Calculated properties

Calculations on Al5Mg7La [Imm2] with DFT-r2SCAN yield an absorptive part of the interband relative permittivity at 0.5 eV of 127, an absorptive part of the interband relative permittivity at 0.75 eV of 90, an absorptive part of the interband relative permittivity at 1 eV of 59, an absorptive part of the interband relative permittivity at 1.25 eV of 48, an absorptive part of the interband relative permittivity at 1.5 eV of 42 and an absorptive part of the interband relative permittivity at 2 eV of 23.
With r2SCAN+rVV10, we obtain for IrAg3Br8 [R-3m] an absorptive part of the interband relative permittivity at 0.5 eV of 6.2, an absorptive part of the interband relative permittivity at 0.75 eV of 3.7, an absorptive part of the interband relative permittivity at 1 eV of 1.9, an absorptive part of the interband relative permittivity at 1.25 eV of 1.9, an absorptive part of the interband relative permittivity at 1.5 eV of 1.3 and an absorptive part of the interband relative permittivity at 2 eV of 1.3.
Calculations on Pd8MgCa3 [R3m] with DFT-r2SCAN yield an absorptive part of the interband relative permittivity at 0.5 eV of 67, an absorptive part of the interband relative permittivity at 0.75 eV of 47, an absorptive part of the interband relative permittivity at 1 eV of 36, an absorptive part of the interband relative permittivity at 1.25 eV of 36, an absorptive part of the interband relative permittivity at 1.5 eV of 24 and an absorptive part of the interband relative permittivity at 2 eV of 13.
Calculations on Al3CuPd12 [P4/mmm] with DFT-r2SCAN yield an absorptive part of the interband relative permittivity at 3 eV of 12 and an absorptive part of the interband relative permittivity at 5 eV of 6.0.
Calculations on ScNi2In [P63/mmc] with DFT-r2SCAN yield an absorptive part of the interband relative permittivity at 0.5 eV of 72, an absorptive part of the interband relative permittivity at 0.75 eV of 28, an absorptive part of the interband relative permittivity at 1 eV of 29, an absorptive part of the interband relative permittivity at 1.25 eV of 25, an absorptive part of the interband relative permittivity at 1.5 eV of 17 and an absorptive part of the interband relative permittivity at 2 eV of 10.
With DFT-r2SCAN, we obtain for GaIn2Pd4Y [R-3m] an absorptive part of the interband relative permittivity at 3 eV of 9.6 and an absorptive part of the interband relative permittivity at 5 eV of 6.1.
With DFT-r2SCAN, we obtain for CrNiP [P-62m] an absorptive part of the interband relative permittivity at 3 eV of 14 and an absorptive part of the interband relative permittivity at 5 eV of 7.7.
Calculations on Ga2ZnNi [Cmcm] with DFT-r2SCAN yield an absorptive part of the interband relative permittivity at 0.5 eV of 40, an absorptive part of the interband relative permittivity at 0.75 eV of 27, an absorptive part of the interband relative permittivity at 1 eV of 32, an absorptive part of the interband relative permittivity at 1.25 eV of 31, an absorptive part of the interband relative permittivity at 1.5 eV of 29 and an absorptive part of the interband relative permittivity at 2 eV of 28.
Calculations on PbHgNa2 [Cmcm] with DFT-r2SCAN yield an absorptive part of the interband relative permittivity at 3 eV of 6.3 and an absorptive part of the interband relative permittivity at 5 eV of 3.0.
With r2SCAN+rVV10, we obtain for AuPdRb5O2 [P4/mmm] an absorptive part of the interband relative permittivity at 0.5 eV of 2.1, an absorptive part of the interband relative permittivity at 0.75 eV of 0.82, an absorptive part of the interband relative permittivity at 1 eV of 0.54, an absorptive part of the interband relative permittivity at 1.25 eV of 0.72, an absorptive part of the interband relative permittivity at 1.5 eV of 2.8 and an absorptive part of the interband relative permittivity at 2 eV of 2.5.
With DFT-r2SCAN, we obtain for Sr3Rh4Sb4 [Immm] an absorptive part of the interband relative permittivity at 3 eV of 7.6 and an absorptive part of the interband relative permittivity at 5 eV of 6.1.
With r2SCAN+rVV10, we obtain for AuAgCs2Cl6 [Fm-3m] an absorptive part of the interband relative permittivity at 3 eV of 0.47 and an absorptive part of the interband relative permittivity at 5 eV of 1.8.
With DFT-r2SCAN, we obtain for InAu4Pd [C2/m] an absorptive part of the interband relative permittivity at 3 eV of 9.7 and an absorptive part of the interband relative permittivity at 5 eV of 5.7.
Calculations on Al5InCa5 [P-6m2] with DFT-r2SCAN yield an absorptive part of the interband relative permittivity at 3 eV of 11 and an absorptive part of the interband relative permittivity at 5 eV of 4.2.
With DFT-r2SCAN, we obtain for GaIr2MgSc4 [R-3m] an absorptive part of the interband relative permittivity at 0.5 eV of 52, an absorptive part of the interband relative permittivity at 0.75 eV of 41, an absorptive part of the interband relative permittivity at 1 eV of 28, an absorptive part of the interband relative permittivity at 1.25 eV of 24, an absorptive part of the interband relative permittivity at 1.5 eV of 20 and an absorptive part of the interband relative permittivity at 2 eV of 11.
Calculations on MgZrMo [P4/nmm] with DFT-r2SCAN yield an absorptive part of the interband relative permittivity at 0.5 eV of 71, an absorptive part of the interband relative permittivity at 0.75 eV of 51, an absorptive part of the interband relative permittivity at 1 eV of 48, an absorptive part of the interband relative permittivity at 1.25 eV of 43, an absorptive part of the interband relative permittivity at 1.5 eV of 26 and an absorptive part of the interband relative permittivity at 2 eV of 23.
Calculations on Al3Ga2Sc2 [C2/m] with DFT-r2SCAN yield an absorptive part of the interband relative permittivity at 3 eV of 17 and an absorptive part of the interband relative permittivity at 5 eV of 10.
Calculations on Ta6O [C2/m] with DFT-r2SCAN yield an absorptive part of the interband relative permittivity at 0.5 eV of 49, an absorptive part of the interband relative permittivity at 0.75 eV of 42, an absorptive part of the interband relative permittivity at 1 eV of 40, an absorptive part of the interband relative permittivity at 1.25 eV of 36, an absorptive part of the interband relative permittivity at 1.5 eV of 31 and an absorptive part of the interband relative permittivity at 2 eV of 24.
Calculations on IrNb6Sb [Pm-3] with DFT-r2SCAN yield an absorptive part of the interband relative permittivity at 0.5 eV of 108, an absorptive part of the interband relative permittivity at 0.75 eV of 62, an absorptive part of the interband relative permittivity at 1 eV of 44, an absorptive part of the interband relative permittivity at 1.25 eV of 50, an absorptive part of the interband relative permittivity at 1.5 eV of 59 and an absorptive part of the interband relative permittivity at 2 eV of 34.
Calculations on SnGaIr2La [P4/nmm] with DFT-r2SCAN yield an absorptive part of the interband relative permittivity at 0.5 eV of 46, an absorptive part of the interband relative permittivity at 0.75 eV of 27, an absorptive part of the interband relative permittivity at 1 eV of 18, an absorptive part of the interband relative permittivity at 1.25 eV of 27, an absorptive part of the interband relative permittivity at 1.5 eV of 24 and an absorptive part of the interband relative permittivity at 2 eV of 20.
Calculations on Ga2Cu5Pd [Pbam] with DFT-r2SCAN yield an absorptive part of the interband relative permittivity at 0.5 eV of 101, an absorptive part of the interband relative permittivity at 0.75 eV of 44, an absorptive part of the interband relative permittivity at 1 eV of 22, an absorptive part of the interband relative permittivity at 1.25 eV of 12, an absorptive part of the interband relative permittivity at 1.5 eV of 8.4 and an absorptive part of the interband relative permittivity at 2 eV of 12.
With DFT-r2SCAN, we obtain for Zn3Pt4Ba2Ge [P-4m2] an absorptive part of the interband relative permittivity at 3 eV of 10 and an absorptive part of the interband relative permittivity at 5 eV of 5.4.
Calculations on Pd9ScY2 [P4/mmm] with DFT-r2SCAN yield an absorptive part of the interband relative permittivity at 0.5 eV of 3.7, an absorptive part of the interband relative permittivity at 0.75 eV of 2.0, an absorptive part of the interband relative permittivity at 1 eV of 13, an absorptive part of the interband relative permittivity at 1.25 eV of 8.0, an absorptive part of the interband relative permittivity at 1.5 eV of 7.5 and an absorptive part of the interband relative permittivity at 2 eV of 17.
Calculations on ZnAuSc2 [P4/mmm] with DFT-r2SCAN yield an absorptive part of the interband relative permittivity at 3 eV of 9.6 and an absorptive part of the interband relative permittivity at 5 eV of 8.0.